Computed values

compound; space group; theory; cell volume per atom [Å3/atom]
ordered PtGe₀.₅Sn₀.₅; Amm2, No. 38; PET-OMat-S (machine-learned potential); 19